When triclinic BaO16Ti8 (P-1, No. 2) is calculated with r2SCAN+U and HSE06, the highest infrared-active longitudinal optical mode frequency is 812 cm^-1.
When hexagonal MnN5Sr6 (P63/mcm, No. 193) is calculated with r2SCAN and HSE06, the highest infrared-active longitudinal optical mode frequency is 721 cm^-1.
When monoclinic Ag2In2SSe3 (C2, No. 5) is calculated with r2SCAN and r2SCAN+rVV10, the highest infrared-active longitudinal optical mode frequency is 330 cm^-1.
We ran r2SCAN meta-GGA on LaGeSbO6 (P312) and found that its highest infrared-active longitudinal optical mode frequency is 721 cm^-1.
When KNbF6 (P42/mcm) is calculated with r2SCAN meta-GGA (remark: has imaginary modes), the highest infrared-active longitudinal optical mode frequency is 696 cm^-1.
When monoclinic CrNaO8W2 (P2/c, No. 13) is calculated with r2SCAN+U and HSE06, the highest infrared-active longitudinal optical mode frequency is 998 cm^-1.
When trigonal Ge2Se3Sn (P3m1, No. 156) is calculated with r2SCAN and r2SCAN+rVV10, the highest infrared-active longitudinal optical mode frequency is 202 cm^-1.
When cubic GaNbNi (F-43m, No. 216) is calculated with r2SCAN meta-GGA, the highest infrared-active longitudinal optical mode frequency is 304 cm^-1.
We ran r2SCAN+U on rhombohedral Ca2NiO6Ti (R-3, No. 148) and found that its highest infrared-active longitudinal optical mode frequency is 739 cm^-1.
We ran r2SCAN and HSE06 on tetragonal Na4NpO5 (I4/m, No. 87) and found that its highest infrared-active longitudinal optical mode frequency is 692 cm^-1.
We ran r2SCAN meta-GGA on Cu2SiS3 (Imm2) and found that its highest infrared-active longitudinal optical mode frequency is 588 cm^-1.
We ran r2SCAN meta-GGA on monoclinic MgNaO6WY (P21, No. 4) and found that its highest infrared-active longitudinal optical mode frequency is 893 cm^-1.
When Ag(O2)F (C2221) is calculated with r2SCAN and HSE06, the highest infrared-active longitudinal optical mode frequency is 1329 cm^-1.
We ran r2SCAN+U and HSE06 on La3YFe4O12 (Pm) and found that its highest infrared-active longitudinal optical mode frequency is 663 cm^-1.
We ran r2SCAN and HSE06 on tetragonal BF5Pd (P4/n, No. 85) and found that its highest infrared-active longitudinal optical mode frequency is 1140 cm^-1.
When cubic CrF6Rb2 (Fm-3m, No. 225) is calculated with r2SCAN+U and HSE06, the highest infrared-active longitudinal optical mode frequency is 673 cm^-1.